Calculated properties

Within r2SCAN, MoW6V5 (space group Immm) is found to have a D(EF) with spin-orbit interaction of 0.57 per eV per atom. Y8Ge3Te4Se (space group R-3m) was studied in r²SCAN+rVV10, where its D(EF) with spin-orbit interaction equals 0.26 per eV per atom.